First-principles data

crystal, symmetry, system, theory, surface formation energy [J m-2]
(010)-oriented BaCu2P4 surface, Fddd, 7.5 Å thick, DFT-PBEsol, 0.83